Within rev-vdW-DF2, a bilayer of α-In2Se3-type In2S3 (fourfold side down) on α-In2Se3-type In2S3 (fourfold side up) sliding from AcBbA BaAcB to AcBbA CbBaC stacking (sites lettered from the bottom, anions in capitals) (remark: not checked against measurements; a layer's own planes slip at some shifts, so it may keep its form only by symmetry; this method probably binds layers somewhat too strongly) is found to have an interlayer binding energy (in AcBbA CbBaC stacking) of 15.73 meV/Å².
the product complex of the gas-phase abstraction Ru(C6H6)(chd) + O → Ru(cyclo[CH2CHCHCHCHCH])(C6H6) + OH (triplet; chd: 1,3-cyclohexadiene) was studied in ωB97X-D3(BJ), where its C-H distance (bond that the reaction breaks) equals 4.02 Å, its C-H Mayer bond order (bond that the reaction breaks) equals 0.00, its O-H distance (bond that the reaction forms) equals 0.96 Å and its O-H Mayer bond order (bond that the reaction forms) equals 0.97.
Within rev-vdW-DF2, single N atom on the Ir(111) surface bearing 1.9 CH3C5H4 per nm² (1.61 nm² cell) is found to have a net Bader charge on the adsorbate of -0.79 e, a work function change on adsorption of 0.03 eV and a highest harmonic wavenumber of the adsorbate of 536 cm-1.
Ge on Al's site next to Zr on Al's site in wurtzite AlN (space group P63mc) (in its lowest form at each charge) was studied in DD-r2SCAN (remark: not checked against measurements), where its lowest principal value of the elastic dipole (positive if it expands the crystal) (charge -1, Fermi level at the valence band top) equals 13.2 eV, its middle principal value of the elastic dipole (positive if it expands the crystal) (charge -1, Fermi level at the valence band top) equals 25.8 eV and its highest principal value of the elastic dipole (positive if it expands the crystal) (charge -1, Fermi level at the valence band top) equals 28.8 eV.
Within PBEsol, random substitution of ruthenium by magnesium in Ru (ruthenium metal) (space group P63/mmc) (12.0 per 100 lattice sites) is found to have a density of states at the Fermi level of 0.87 states/(eV atom).
Within DD-PBE0, F on O's site in amorphous InGaZnO4 of low density (5.24 g/cm³) (at an O site originally bonded to Ga at 1.87 Å, In at 2.11 Å, In at 2.15 Å, Fermi level at the conduction band minimum, against ½F2 and ½O2) (remark: a learned potential made the glass; not checked against measurements; one site in one model; it settled at another place or with other bonds) is found to have a formation energy (charge +1) of -0.08 eV.
C_i near the a-Al2O3/a-InGaZn4O7 interface (5.7 Å into the amorphous InGaZn4O7 from interface 2, bonded to 3 O at charge +4, bonded to 1 In + 2 O at charge +2, Fermi level at the VBM of amorphous InGaZn4O7, against graphite) was studied in HISS (remark: one site in one model; includes a wider rearrangement of the stack; not converged with the cell's size; its depth differs with its charge; not checked against measurements), where its formation energy (charge +3) equals -4.64 eV.
Within HSE06, Cl on O's site next to Sr on Zr's site in monoclinic ZrO2 (space group P21/c) (in its lowest form at each charge) (remark: not checked against measurements) is found to have a transition level above valence band (-1/-2) of 5.07 eV, a pressure coefficient of the transition level's height above the valence band (-1/-2) of 12 meV/GPa and a pressure coefficient of the transition level's depth below the conduction band (-1/-2) of -16 meV/GPa.
Within PBE0-D3(BJ) on r2SCAN+rVV10 geometries, the reaction Zr-O + HCl → Zr-Cl + H-O of one molecule with one Zr-O bond in amorphous phase of Zr2Al2O7 (at one 2.17 Å bond picked for a low transition state and for a low product, with the attacked Zr bonded to 7 O, and the leaving O to 1 Al and 2 Zr at angles of 99° and 138° to the bond) (remark: a learned potential made the glass; the molecule falls apart with no barrier; the attacked bond doesn't fully break) is found to have a theoretical gap of the cell at Γ (in the product) of 5.69 eV.
the aqueous cleavage of the B-N bond of B(NH2)2-NHB(NH2)2 (a cluster model of boron nitride) by HF (3 further explicit waters, etchant at 1 mol/L, associative path) was studied in ωB97M-V/C-PCM//B3LYP-D4 (remark: this method missed its lab check), where its Gibbs energy of the product complex relative to the separated reactants (25 °C) equals -42.1 kJ/mol.
The Ru-O complex (substitutional Ru and off-center substitutional O on two Ni sites) in NiAl (nickel monoaluminide) (space group Pm-3m) (CsCl type structure, 108-site supercell, 4.91 Å apart, on lattice sites 4.05 Å apart, sharing no host neighbours, O beside 4 Al and 1 Ni) was studied in r2SCAN, where its change in the relaxation volume on pairing equals 0.0 Å³, its largest displacement of a host atom equals 0.28 Å, its Bader charge of Ru equals -3.01 e, its shortest Ru-Al distance equals 2.50 Å, its displacement of Ru off the lattice site equals 0.02 Å and its Bader charge of O equals -1.71 e.
The etch step (*O)2SiF2 + H(g) → (*O)SiHF2 + *O• (H• breaking the Si-O back bond, from the Si side; once the site has reacted with 1 HF) on amorphous SiO2 with 4.1 OH per nm² (at a site with one Si that starts bonded to F at 1.57, F at 1.58, O at 1.60 and O at 1.61 Å, whose 1.61 Å bond breaks, 1.45 nm² cell) was studied in HSE06-D3(BJ)//r2SCAN+rVV10 with a CCSD(T) cluster correction (remark: not checked against measurements; its electronic state is in doubt; one patch of a glass that a learned potential made; one site of one small amorphous model; other bonds change too; the surface is metastable, as it has a lower form), where its reaction energy (from the separated reactants to the product) equals 1.96 eV.
Si replacing Ga neighboring a Ga-site vacancy (Si_Ga–V_Ga) in GaAs (gallium(III) arsenide) (in its lowest form at each charge) was studied in HSE06 (remark: the spin is unsure), where its change in formation energy at a hydrostatic volume change of -1.5% (charge 0) equals -121 meV, its change in formation energy at a hydrostatic volume change of +1.5% (charge 0) equals 96 meV, its change in formation energy at -2% biaxial strain in the (001) plane in the most favourable orientation (charge 0) equals -306 meV, its change in formation energy at +2% biaxial strain in the (001) plane in the most favourable orientation (charge 0) equals 48 meV, its change in formation energy at -1% strain under uniaxial stress along [110] in the most favourable orientation (charge 0) equals -73 meV and its change in formation energy at +1% strain under uniaxial stress along [110] in the most favourable orientation (charge 0) equals -10 meV.
An F atom (bonded to W; F-W 1.84 Å; one of 2 alike) of intact adsorbed WF6 on bare GaN(10-10) (coverage 1.01 per nm²) was studied in HSE06 ΔSCF on r2SCAN+rVV10 geometries (remark: its lab check passed, but had no case like this; partly dissociated, with a bond stretched by over 18%; less sure, as electrons probably drifted into a level that the hole pulls down), where its core-level F 1s binding energy (from the vacuum level of the adsorbate-free surface, calibrated to one measured line) equals 690.28 eV.
Within rev-vdW-DF2, the band of the symmetric C-H stretch of CH3 bonded to N (one mode per cell) at the reacting site after the step SiMe3(NMe2) → SiMe3* + NMe2* on bare hexagonal La2O3(0001) (1.2 nm² cell) (remark: the product may have lower forms) is found to have a mean length of the stretching bonds of 1.113 Å.
V_O near the a-SiO2/1L-MoS2 interface (3.2 Å into the amorphous SiO2 from interface 2, at a site bonded to 2 Si) was studied in HSE06+D3(BJ) (remark: one site in one model; one charge is only metastable; this method missed its lab check; includes rebonding), where its vertical level above valence band of monolayer MoS2 (charge +1 to 0) equals 1.27 eV, its relaxation energy after the vertical transition (charge +1 to 0) equals 2.27 eV and its mass-weighted displacement ΔQ between the charge states (+1/0) equals 5.0 amu^½ Å.
Within optB88-vdW//rev-vdW-DF2, the reaction SiHF3* → SiF3* + H* on Rh(100) (remark: not checked against measurements) is found to have a reaction energy (each species adsorbed separately) of -1.30 eV.
the entrance-channel complex of the gas-phase NiCl2 + Zn(C2H5)2 → Ni(C2H5)Cl + Zn(C2H5)Cl exchange reaction (triplet) was studied in ωB97X-D3(BJ), where its Zn-Cl distance (bond that the reaction forms) equals 2.41 Å and its Zn-Cl Mayer bond order (bond that the reaction forms) equals 0.45.
Al replacing Zn neighboring Cu replacing Zn (Al_Zn–Cu_Zn) in ZnO (zinc(II) oxide) (charge +1, Cs symmetry, local vibrational mode: the highest of 7, mainly a stretch of O-Al) was studied in r2SCAN (remark: its lab check passed, but had no case like this), where its harmonic wavenumber equals 716 cm-1 and its harmonic wavenumber (¹⁸O in place of ¹⁶O at an O 1.77 Å from the defect's Al) equals 696 cm-1.
a-In2O3 with interstitial O (at a site where it rests at charge 0 as a peroxide ion, with O bonded to In at 2.17 Å, In at 2.46 Å, In at 2.46 Å, and O bonded to In at 2.12 Å, In at 2.22 Å, Fermi level at the conduction band minimum, against ½O2) was studied in HSE06 (remark: a learned potential made the glass; not checked against measurements, and a related check on crystals missed; one site in one model; may include the glass's own relaxation), where its formation energy (charge -2) equals -0.53 eV.
an O vacancy near the interface of GeO2 on Ge(001) (2.7 Å into the amorphous GeO2 from interface 1, at a site bonded to 2 Ge) was studied in TASK (remark: one site in one model; one charge is only metastable; includes a wider rearrangement of the stack; the carrier is trapped on other atoms nearby; its rebonding leaves an atom further out short of a bond; a charge may be bound only by the small cell; the same calculation in HSE06 missed its lab check), where its transition level above valence band of Ge (0/-1) equals 0.90 eV.
Within CCSD(T)//ωB97X-D3(BJ), the gas-phase dissociative electron attachment e⁻ + B(CH2Ph)Cl2 → B(CH2Ph)Cl⁻ + Cl (remark: not checked against measurements) is found to have a thermochemical threshold energy at 0 K of 4.27 eV.
Within r2SCAN molecular dynamics, a recoiling P atom in InP (space group F-43m) (bonded to 4 In, 144-atom cell at 0 K, kicked about 3° off [110], 33° from pointing at a bonded neighbour, on a line that passes 0.2 Å from the P atom 4.2 Å ahead) (remark: not checked against measurements; may be off, as a trajectory didn't conserve energy well; from the kinematics of one head-on collision with a free atom) is found to have a minimum Xe ion energy to give the threshold recoil (for any lasting damage) of 26.5 eV and a minimum electron energy to give the threshold recoil (for any lasting damage) of 194 keV.
F replacing O neighboring interstitial H (F_O–H_i) in corundum (aluminium oxide) (net spin 1 μB at charge +1 and 0 μB at charge 0) was studied in r2SCAN (remark: one charge is never the lowest (negative U)), where its mass-weighted displacement ΔQ between the charge states (+1/0) equals 4.14 amu^½ Å and its largest displacement of an atom between the charge states (+1/0) equals 1.20 Å.
a Si vacancy near the interface of Si4O5N2 on Si(001) (7.7 Å into the Si from interface 1, at a site bonded to 4 Si, Fermi level at the VBM of Si, against Si) was studied in r2SCAN (remark: one site in one model; not checked against measurements), where its formation energy (charge +2) equals 4.18 eV, its formation energy (charge -1) equals 4.26 eV and its formation energy (charge -2) equals 5.08 eV.
Within DD-RSH-CAM, F replacing P (F_P) in Al3GaP4 (space group P-43m) (an ordered alloy) (remark: a charge may not be stable; a further charge may be stable) is found to have a lowest stable charge of -2 e.
pristine 4H-SiC(11-20) slab after HBr adsorption at 3.7 per nm² (1.07 nm² cell) was studied in r2SCAN+rVV10, where its number of broken back bonds in the cell equals 0.
Within HSE06 on r2SCAN geometries, a Ga atom (bonded to 4 O; 3.21 Å from the defect) at an O vacancy with one H 2.1 Å away (charge -1; as H on metal; the missing O was bonded to 1 Ga and 2 Zn; the metals nearest to the vacant site are Ga at 1.4 Å, Zn at 1.7 Å, Zn at 1.7 Å, Zn at 2.9 Å and Ga at 3.2 Å) in amorphous Ga-Zn oxide (Ga:Zn = 1:5) (remark: such values missed their lab check; a learned potential made the glass; metals trap two of the electrons, and in HSE06 such forms are almost never as stable as charge +1) is found to have a quadrupole coupling C_Q of ⁷¹Ga of 12.9 MHz.
Within r2SCAN with a full core hole, an O atom (neighbours Ga at 1.81 Å (which has 3 O), Ga at 1.85 Å (4 O), Zn at 1.92 Å (3 O); 2.54 Å from the defect) at an O vacancy (charge 0; the missing O was bonded to 3 Ga and 1 Zn; nearest metals Ga at 1.6 Å, Ga at 1.7 Å, Ga at 2.1 Å, Zn at 2.4 Å and Ga at 3.1 Å) in amorphous Ga-Zn oxide (Ga:Zn = 1:2) (remark: such values missed their lab check; a learned potential made the glass) is found to have a shift of the onset of the O K-edge absorption (relative to the same atom without the defect) of -0.61 eV and a shift of the centroid of the O K-edge absorption (relative to the same atom without the defect) of -0.04 eV.
A Ga atom (bonded to 4 O at 1.82 to 1.93 Å) in amorphous phase of In-Ga-Zn-O with 1:4:1 cation stoichiometry (defect-free, quenched sample 6) was studied in r2SCAN with semicore states (remark: such values missed their lab check; a learned potential made the glass; the sign means little, as η is near 1), where its quadrupole coupling C_Q of ⁷¹Ga equals -21.2 MHz.
InSb (F-43m) with Si on 3.12% of the In sites (4.5×10²⁰ cm⁻³) (periodic array of neutral dopants, at the undoped r2SCAN+rVV10 lattice) was studied in r2SCAN (remark: the same calculation in HSE06 missed its lab check), where its change from spin-orbit coupling in the optical effective mass (undoped host with as many electrons in rigid bands) equals -1 %.
few-layer WS2 (7 layers, AbA BcB CaC AbA BcB CaC AbA stacking order) (sites lettered from the bottom, anions in capitals) was studied in rev-vdW-DF2 (remark: not checked against measurements; this method probably binds layers somewhat too strongly), where its interlayer binding energy (per interface) equals 22.59 meV/Å².